Calculated properties

compound  system  theory  remark  result
elementary step Ru(CH3C(CH)CHC(CH2)CH3)(ads) → Ru(ads) + CH3C(CH)CHC(CH2)CH3(ads) on the Ru(0001) surface  -  rev-vdW-DF2  this method missed its lab check  energy barrier for the surface reaction from the adsorbed initial state 0.49 eV
the reaction SiCl3OH* → SiCl3* + OH* on Si-terminated Mo3Si(110)  -  RPBE//rev-vdW-DF2  the barrier may be too low, as DFT didn't follow the whole path; DFT didn't follow the whole path; the reactant is unbound in this method, so this means little  energy barrier for the surface reaction from the adsorbed initial state 0.60 eV
reaction MoCp(CO)* → Mo(CO)* + (Cp)* on Mo(321)  -  RPBE//rev-vdW-DF2  the barrier may be far too high, as the path may not begin at the reactant's lowest pose; DFT didn't follow the whole path  energy barrier for the surface reaction from the adsorbed initial state 1.18 eV
surface-mediated loss of the CH3N(CH3)CH2C(CH3)O ligand, Cu(CH3N(CH3)CH2C(CH3)O)* → Cu* + CH3N(CH3)CH2C(CH3)O*, on Al-terminated θ-CuAl2(001)  -  rev-vdW-DF2  this method missed its lab check; the saddle has no imaginary mode on a rigid slab  energy barrier for the surface reaction from the adsorbed initial state 0.37 eV
AlF2(a) → AlF(a) + F(a) on the Al-terminated (110) face of Al3Ta  -  optB88-vdW//rev-vdW-DF2  the same calculation in rev-vdW-DF2 missed its lab check; the top lies below the separated reactants or products  energy barrier for the surface reaction from the adsorbed initial state 0.68 eV
CH3N* ⟶ CH2N* + H* at the Si-terminated (011) facet of IrSi (lattice constants b < a < c)  -  optB88-vdW//rev-vdW-DF2  the same calculation in rev-vdW-DF2 missed its lab check  energy barrier for the surface reaction from the adsorbed initial state 0.52 eV
Ta(NH3)I5(ads) → Ta(NH3)I4(ads) + I(ads) on ε-TaN(10-11) (N termination)  -  optB88-vdW//rev-vdW-DF2  the same calculation in rev-vdW-DF2 missed its lab check  energy barrier for the surface reaction from the adsorbed initial state 0.02 eV
bond scission in MoO2(NH3)Br* to give MoO2Br* and NH3* on a β-Mo2N(001) slab terminated by Mo and N atoms  -  r2SCAN+rVV10//rev-vdW-DF2  the same calculation in rev-vdW-DF2 missed its lab check  energy barrier for the surface reaction from the adsorbed initial state 0.70 eV
bond scission of adsorbed CH3CHCH2 that gives CH3CHCH* and H* on cobalt (0001)  -  optB88-vdW//rev-vdW-DF2  the same calculation in rev-vdW-DF2 missed its lab check  energy barrier for the surface reaction from the adsorbed initial state 0.55 eV; ETS relative to the gas-phase reactant -0.50 eV
reaction Rh(CH3CH(CH2)CH3)(PF3)2* → Rh(CH3C(CH2)CH3)(PF3)2* + H* on Al/Rh-terminated RhAl(110)  -  RPBE//rev-vdW-DF2  further bonds break past the saddle  energy barrier for the surface reaction from the adsorbed initial state 0.58 eV
CH2CH* → CH2C* + H* on the Si-terminated tetragonal WSi2(112) surface  -  r2SCAN+rVV10//rev-vdW-DF2  the same calculation in rev-vdW-DF2 missed its lab check; the barrier may be too low, as DFT didn't follow the whole path  energy barrier for the surface reaction from the adsorbed initial state 1.08 eV
Al(CH3CH(CH2)CH3)Br2* → Al(CH3CH(CH2)CH3)Br* + Br* on the Al/Sc-terminated Al3Sc(111) surface  -  rev-vdW-DF2  this method missed its lab check  energy barrier for the surface reaction from the adsorbed initial state 0.05 eV; ETS relative to the gas-phase reactant -2.07 eV
cyclo[CCH2CH2CHCCHCH2CH]_ads → cyclo[CCCH2CH2CCHCH2CH]_ads + H_ads at the iridium (111) surface  -  r2SCAN+rVV10//rev-vdW-DF2  the same calculation in rev-vdW-DF2 missed its lab check  energy barrier for the surface reaction from the adsorbed initial state 0.21 eV
SiI2* → SiI* + I* on Si-terminated C54-TiSi2(111) (17.6 preadsorbed Si/nm²)  periodic surface cell of 1.36 square nanometres  optB88-vdW//rev-vdW-DF2  the same calculation in rev-vdW-DF2 missed its lab check on clean surfaces' barriers; the surface itself rearranges; the layer rearranges into a lower form than its reference; the layer has a lower arrangement that the search missed; the search may have missed a lower arrangement of the layer  energy barrier for the surface reaction from the adsorbed initial state 0.65 eV; reverse Ea relative to isolated adsorbed products 1.25 eV
*CH2CHN → *CHCHN + *H on the Al/Ni-terminated NiAl(110) facet  -  optB88-vdW//rev-vdW-DF2  the same calculation in rev-vdW-DF2 missed its lab check  energy barrier for the surface reaction from the adsorbed initial state 0.86 eV
CH3CH2CH2C(a) → CH3CH2CHC(a) + H(a) on the Al-terminated (110) face of Al3Ti  -  rev-vdW-DF2  this method missed its lab check  energy barrier for the surface reaction from the adsorbed initial state 0.58 eV
SiH2Cl2* dissociation to SiHCl2* and H* on the Ni/Si-terminated NiSi(111) surface with 2.6 preadsorbed Si atoms per nm²  periodic surface cell of 1.16 square nanometres  RPBE//rev-vdW-DF2  the reactant is unbound in this method, so this means little  energy barrier for the surface reaction from the adsorbed initial state 0.50 eV
CCN_ad → C2_ad + N_ad on RhSi(011) (MnP-type, Si-terminated, axes b < a < c)  -  optB88-vdW//rev-vdW-DF2  the same calculation in rev-vdW-DF2 missed its lab check  energy barrier for the surface reaction from the adsorbed initial state 2.46 eV
reaction Rh(cod)(Cp)* → Rh(cyclo[CH2CH2CHCHCH2CHCHCH])(Cp)* + H* on Rh(111)  cod: 1,5-cyclooctadiene  r2SCAN+rVV10//rev-vdW-DF2  the same calculation in rev-vdW-DF2 missed its lab check; the slab's lower magnetic state isn't used  energy barrier for the surface reaction from the adsorbed initial state 0.88 eV; ETS relative to the gas-phase reactant -1.05 eV
SiCl2CH2CHCH2* → CH2CHCH2* + SiCl2* on Si-terminated CoSi2(111)  -  RPBE//rev-vdW-DF2  -  energy barrier for the surface reaction from the adsorbed initial state 0.42 eV
reaction iPr-dad* → CH3CH(CH2)NCHCHNCH(CH3)CH3* + H* on Ni-terminated δ-Ni2Si(100) (axes b < a < c)  iPr-dad: 1,4-diisopropyl-1,4-diazabutadiene  RPBE//rev-vdW-DF2  -  energy barrier for the surface reaction from the adsorbed initial state 1.18 eV; ETS relative to the gas-phase reactant 0.83 eV
the reaction CH3N* → CH2N* + H* on Al/Co-terminated CoAl(110)  -  optB88-vdW//rev-vdW-DF2  the same calculation in rev-vdW-DF2 missed its lab check  energy barrier for the surface reaction from the adsorbed initial state 0.47 eV
the reaction HCl* → Cl* + H* on Mo/Si-terminated tetragonal MoSi2(110)  -  optB88-vdW//rev-vdW-DF2  the same calculation in rev-vdW-DF2 missed its lab check; the saddle is mainly another motion than the bond's breaking  energy barrier for the surface reaction from the adsorbed initial state 0.04 eV; ETS relative to the gas-phase reactant -0.47 eV
SiClF2(a) → SiClF(a) + F(a) on the Si-terminated (10-12) face of NbSi2  -  RPBE//rev-vdW-DF2  the top lies below the separated reactants or products  energy barrier for the surface reaction from the adsorbed initial state 0.13 eV